Q: What does RPBE//r2SCAN+rVV10 give for the ligand transfer O* + Hacac → O-H* + acac*, which hands acac to a top Hf atom (originally bonded to 5 O) on amorphous HfO2 at zero adsorbate coverage (lateral cell area of 1.19 nm²) (remark: not checked against measurements; one patch of a glass that a learned potential made)?
A: The energy of adsorption before the reaction step (negative if bound) is -0.49 eV and the energy change from the separated reactants to the product is -1.42 eV.

Task: estimate the HSE06-D3(BJ)//r2SCAN+rVV10 result for the etch step (*Si)2(*SiH)GeH + HCl(g) → (*Si)2GeHCl + *SiH2 (HCl breaking the Ge-Si dimer bond) on H-terminated Si0.5Ge0.5(100)-(2×1) surface with one H per dimer atom (reactant-state bonds at one Ge centre: r(Ge–H) = 1.54 Å, r(Ge–Si) = 2.40/2.41/2.44 Å, cell area = 1.22 nm²) (remark: not checked against measurements; one random arrangement of the alloy).
Answer: energy of adsorption before the reaction step (negative if bound) -0.19 eV and energy change from the separated reactants to the product -0.64 eV

Task: estimate the ωB97M-V//r2SCAN+rVV10 with a CCSD(T) cluster correction result for the etch step (*O)Si(CH3)3 + HCl(g) → (*O)SiCl(CH3)2 + CH4(g) (HCl replacing CH3) on α-cristobalite SiO2(101) with 2.4 OSiMe3 and 2.4 OH per nm² (1.63 nm² cell) (remark: not checked against measurements).
Answer: energy of adsorption before the reaction step (negative if bound) -0.46 eV, ΔE (separated reactants → separated products) -1.25 eV, reaction energy from the separated reactants to the adsorbed products, before desorption -1.44 eV and desorption energy (E_des) of the gas-phase product 0.19 eV

Q: What does HSE06-D3(BJ)//r2SCAN+rVV10 with a CCSD(T) cluster correction give for the reaction SiH3Cl(g) → SiH3* + Cl* (dissociative adsorption) at the two atoms of one dimer (bare Si and bare Si) on otherwise H-passivated Si(001)-2×1 surface (2.36 nm² slab cell) (remark: not checked against measurements)?
A: The energy of adsorption before reaction, with negative values for bound states is -0.48 eV and the energy change on going from the separated reactants to the product is -2.46 eV.

Task: estimate the r2SCAN+rVV10 result for the reaction O-H* + TiCl4 → O-TiCl3* + HCl (first ligand exchange) on hydroxylated (001) surface of anatase TiO2, bearing 4.7 terminal OH groups per square nanometre (1.28 nm² slab cell) (remark: not checked against measurements; a more strongly bound state lies off this path).
Answer: energy of adsorption before reaction, with negative values for bound states -0.83 eV

Task: estimate the RPBE//r2SCAN+rVV10 result for the etch step (*N)2(*NH)Si(OH) + HCOOH(g) → (*N)2Si(OCHO)(OH)···*NH2 (HCOOH adding across the Si-N back bond (to *NH)) on β-Si3N4(0001) with 6.0 × 10^14 cm⁻² NH2 and 6.0 × 10^14 cm⁻² NH (lateral cell area of 1.50 nm²) (remark: not checked against measurements).
Answer: energy of adsorption before the reaction step (negative if bound) -0.39 eV

Task: estimate the r2SCAN+rVV10 result for the etch step (*Ge)2(*GeBr)GeBr + HBr(g) → (*Ge)(*GeBr)GeBr2 + *GeH (HBr breaking the Ge-Ge back bond) on (100) germanium with a 2×1 dimer reconstruction and every dimer atom singly Br-terminated (periodic slab with a lateral area of 1.28 nm²) (remark: not checked against measurements).
Answer: energy change on adsorption of the intact reactant (negative if bound) -0.21 eV and E_rxn (product minus isolated reactants) 0.47 eV

Task: estimate the HSE06-D3(BJ)//r2SCAN+rVV10 result for the ligand transfer Cl* + Hacac → acac* + HCl, which hands acac to a top Mg atom (originally bonded to 5 Cl) on MgCl2 (10-14) (lateral cell area of 1.56 nm²) (remark: not checked against measurements).
Answer: energy of adsorption before the reaction step (negative if bound) -1.24 eV, ΔE (separated reactants → separated products) -0.08 eV and reaction energy from the separated reactants to the adsorbed products, before desorption 0.25 eV

Task: estimate the HSE06-D3(BJ)//r2SCAN+rVV10 result for the reaction SiHCl3(g) → SiCl3* + H* (dissociative adsorption) at two neighbouring atoms of a step's edge (bare Si and bare Si) on H-precovered 4H-SiC(000-1) surface with bilayer steps, bare only where the reaction needs open sites (2.62 nm² slab cell) (remark: not checked against measurements; a structure isn't fully relaxed; its electronic state is in doubt).
Answer: energy of adsorption before reaction, with negative values for bound states -0.60 eV and energy change on going from the separated reactants to the product -3.49 eV

Task: estimate the rev-vdW-DF2//r2SCAN+rVV10 result for the etch step SF6(g) → F (on 1 Pd) + F (on 3 Pd) + SF4 (on 1 Pd), where the SF4 is held only through its F, with no bond from its S to the surface (SF6 breaking its S-F bond) on bare Pd(111) (1.05 nm² cell) (remark: not checked against measurements; its electronic state is in doubt).
Answer: energy of adsorption before the reaction step (negative if bound) -0.19 eV and energy change from the separated reactants to the product -0.73 eV

Task: estimate the HSE06-D3(BJ)//r2SCAN+rVV10 result for the reaction O-GaMe2* + O3 → O-GaMe(OOOMe)* (oxidant's insertion; following O-H* + GaMe3 → O-GaMe2* + CH4; the grafted Ga is bonded to one O and one OH of the surface) on hydroxylated β-Ga2O3(010), with 5.8 terminal OH and 5.8 bridging OH per nm² (1.37 nm² cell) (remark: not checked against measurements; an electron probably moves on adsorption; the surface has already gained unpaired spins).
Answer: energy of adsorption before reaction, with negative values for bound states -0.33 eV

Task: estimate the HSE06-D3(BJ)//r2SCAN+rVV10 result for the reaction O-AlEt2* + H2O → O-AlEt(OH)* + C2H6 (co-reactant's ligand exchange; following O-H* + AlEt3 → O-AlEt2* + C2H6; the grafted Al is bonded to one O and one OH of the surface) on OH-terminated α-Al2O3(0001) with a bridging-OH coverage of 15.3 per nm² (1.37 nm² slab cell) (remark: not checked against measurements).
Answer: energy of adsorption before reaction, with negative values for bound states -0.66 eV, energy of the separated products relative to the separated reactants -1.67 eV, reaction energy from separated reactants to adsorbed products, before desorption -1.99 eV and E_des of the gaseous product 0.32 eV